First-principles data

PBE predicts that Ba₃BiO(100) surface (space group Pm3̄m) has an E_surf of 0.30 J/m2.

r²SCAN+rVV10 gives CsBeBN₂(001) surface (space group Fmmm) (another cut) (remark: may be polar) an E_surf of 1.21 J/m2.

PBE predicts that the (001) surface of CsCu4Au6 (space group P4/mmm) has an E_surf of 0.19 J/m2.

r²SCAN+rVV10 gives Zr₂TlN MAX phase(202̄3) surface an E_surf of 1.77 J/m2.

r2SCAN predicts that SrRhGe(101) surface (space group Pnma) has an E_surf of 0.51 J/m2.

r2SCAN gives BaAg₂(0001) surface (space group P6/mmm) an E_surf of 0.69 J/m2.

r²SCAN+rVV10 predicts that A15 Ti₃Pt(111) surface has an E_surf of 2.48 J/m2.

PBE gives LaNiAsO(112) surface (space group P4/nmm) (no spin) an E_surf of 0.98 J/m2.

r2SCAN predicts that Ba₄Pd₁₁Cd₂(0001) surface (space group R3̄m) has an E_surf of 0.33 J/m2.

PBE gives LiPt₃(221) surface (space group Pm3̄m) an E_surf of 1.56 J/m2.

r2SCAN gives HfV₂(101) surface (space group I4₁/amd) an E_surf of 2.14 J/m2.

PBE predicts that Heusler Cu₂ZrAl(111) surface has an E_surf of 1.73 J/m2.

r2SCAN predicts that the (100) surface of BaRu3C (space group Pm-3m) has an E_surf of 0.25 J/m2.

PBE predicts that LaNb₄(001) surface (space group P4/nmm) has an E_surf of 0.53 J/m2.

optB86b-vdW gives the (10-14) surface of BiSbBr6 (space group R3) an E_surf of 0.21 J/m2.

r²SCAN+rVV10 gives Ag₂BiTaO₆(112̄0) surface (space group R3̄) an E_surf of 0.84 J/m2.